First-principles data

non-crystalline Hf-La-Al-O-N (cation ratio Hf:La:Al = 70:23:7, N/(N+O) = 0.43); r²SCAN+rVV10 (remark: a learned potential made the glass); density: 8.552 g/cm^3; Young's modulus (Y): 132 GPa; average cation coordination: 5.77; mean bond distance: 2.215 Å; formation energy per atom: -2.79 eV/atom
non-crystalline Sn-Zn-In-O (cation ratio Sn:Zn:In = 42:32:26); r²SCAN+rVV10 (remark: a learned potential made the glass); density: 6.430 g/cm^3; Young's modulus (Y): 114 GPa; average cation coordination: 5.30; mean bond distance: 2.071 Å; formation energy per atom: -1.73 eV/atom
non-crystalline silicon germanium oxide (Ge/(Si+Ge) = 0.36); r²SCAN+rVV10 (remark: a learned potential made the glass); density: 2.772 g/cm^3; Young's modulus (Y): 62.6 GPa; average cation coordination: 4.00; mean bond distance: 1.667 Å; formation energy per atom: -2.52 eV/atom
a-Co–W–B (76 at.% Co, 11 at.% W and 13 at.% B); DFT-r2SCAN (remark: a learned potential made the glass); density: 10.31 g/cm^3; mean coordination number (MCN): 12.3; mean bond distance: 2.481 Å; formation energy per atom: 0.120 eV/atom
non-crystalline In–As–Sb–Se (16 at.% In, 33 at.% As, 21 at.% Sb and 30 at.% Se); r²SCAN+rVV10 (remark: a learned potential made the glass); density: 5.509 g/cm^3; Young's modulus (Y): 33.4 GPa; mean coordination number (MCN): 3.24; mean bond distance: 2.671 Å; formation energy per atom: -0.147 eV/atom
non-crystalline hafnium titanium oxide (Ti/(Hf+Ti) = 0.38); r²SCAN+rVV10 (remark: a learned potential made the glass); density: 7.414 g/cm^3; Young's modulus (Y): 144 GPa; average cation coordination: 6.10; mean bond distance: 2.051 Å; formation energy per atom: -3.56 eV/atom
non-crystalline silicon strontium oxide (Sr/(Si+Sr) = 0.2); r²SCAN+rVV10 (remark: a learned potential made the glass); density: 2.764 g/cm^3; Young's modulus (Y): 58.3 GPa; average cation coordination: 4.49; mean bond distance: 1.906 Å; formation energy per atom: -3.05 eV/atom
a-CoP (atomic ratio Co:P = 80:20); DFT-r2SCAN (remark: a learned potential made the glass); density: 8.122 g/cm^3; mean coordination number (MCN): 12.0; mean bond distance: 2.483 Å; formation energy per atom: -0.0968 eV/atom
amorphous Si44La37Al19 oxide; a learned potential; density: 4.072 g/cm^3; atomic number density: 69.21 atoms/nm³; mean coordination of the cations: 5.212
non-crystalline As–Te–Se (38 at.% As, 34.1 at.% Te and 27.9 at.% Se); a learned potential; density: 4.890 g/cm^3; atomic number density: 31.32 atoms/nm³; average CN: 2.438
non-crystalline Ge–As–Sb–Te–S (11.5 at.% Ge, 24 at.% As, 23 at.% Sb, 26.1 at.% Te and 15.4 at.% S); a learned potential; density: 5.085 g/cm^3; atomic number density: 33.06 atoms/nm³; average CN: 2.891
non-crystalline InHfSnAlOx (In:Hf:Sn:Al = 28:27:24:21); r²SCAN+rVV10 (remark: a learned potential made the glass); density: 7.003 g/cm^3; Young's modulus (Y): 139 GPa; average cation coordination: 5.80; mean bond distance: 2.064 Å; formation energy per atom: -2.62 eV/atom
a-Ti–Y–Zr (69 at.% Ti, 19 at.% Y and 12 at.% Zr); DFT-r2SCAN (remark: a learned potential made the glass); density: 4.849 g/cm^3; mean coordination number (MCN): 11.9; mean bond distance: 3.061 Å; formation energy per atom: 0.188 eV/atom
amorphous La64Si20Hf16 oxynitride with 31% N; r²SCAN+rVV10 (remark: a learned potential made the glass); density: 6.211 g/cm^3; Young's modulus (Y): 84.5 GPa; average cation coordination: 5.83; mean bond distance: 2.333 Å; formation energy per atom: -2.94 eV/atom
non-crystalline Si-La-O-N (cation ratio Si:La = 83:17, N/(N+O) = 0.47); r²SCAN+rVV10 (remark: a learned potential made the glass); density: 3.535 g/cm^3; Young's modulus (Y): 129 GPa; average cation coordination: 4.42; mean bond distance: 1.904 Å; formation energy per atom: -2.16 eV/atom
non-crystalline Ga–Ge–Se (29 at.% Ga, 13 at.% Ge and 58 at.% Se); r²SCAN+rVV10 (remark: a learned potential made the glass); density: 4.676 g/cm^3; Young's modulus (Y): 32.7 GPa; mean coordination number (MCN): 3.09; mean bond distance: 2.459 Å; formation energy per atom: -0.479 eV/atom
amorphous W53Ca32B15; DFT-r2SCAN (remark: a learned potential made the glass); density: 7.996 g/cm^3; mean coordination number (MCN): 11.5; mean bond distance: 3.055 Å; formation energy per atom: 0.394 eV/atom
amorphous Sb30Se58Te12; r²SCAN+rVV10 (remark: a learned potential made the glass); density: 5.244 g/cm^3; Young's modulus (Y): 19.3 GPa; mean bond distance: 2.642 Å; formation energy per atom: -0.113 eV/atom
amorphous Si59Sr30K6P5 oxide; r²SCAN+rVV10 (remark: a learned potential made the glass); density: 3.099 g/cm^3; Young's modulus (Y): 54.0 GPa; average cation coordination: 5.07; mean bond distance: 2.130 Å; formation energy per atom: -3.06 eV/atom
non-crystalline BiPbTeOx (Bi:Pb:Te = 39:24:37); r²SCAN+rVV10 (remark: a learned potential made the glass); density: 7.418 g/cm^3; Young's modulus (Y): 36.2 GPa; average cation coordination: 4.72; mean bond distance: 2.244 Å; formation energy per atom: -1.24 eV/atom
a-Ni–W (64 at.% Ni and 36 at.% W); DFT-r2SCAN (remark: a learned potential made the glass); density: 13.79 g/cm^3; mean coordination number (MCN): 12.3; mean bond distance: 2.601 Å; formation energy per atom: 0.154 eV/atom
non-crystalline Ge–Te–Se (29 at.% Ge, 46 at.% Te and 25 at.% Se); r²SCAN+rVV10 (remark: a learned potential made the glass); density: 4.975 g/cm^3; Young's modulus (Y): 18.7 GPa; mean coordination number (MCN): 2.61; mean bond distance: 2.561 Å; formation energy per atom: -0.0350 eV/atom
non-crystalline SnAlInOx (Sn:Al:In = 49:40:11); r²SCAN+rVV10 (remark: a learned potential made the glass); density: 5.595 g/cm^3; Young's modulus (Y): 145 GPa; average cation coordination: 5.42; mean bond distance: 1.992 Å; formation energy per atom: -2.28 eV/atom
non-crystalline TaBaOx (Ta:Ba = 75:25); r²SCAN+rVV10 (remark: a learned potential made the glass); density: 7.018 g/cm^3; Young's modulus (Y): 65.7 GPa; average cation coordination: 6.23; mean bond distance: 2.238 Å; formation energy per atom: -3.15 eV/atom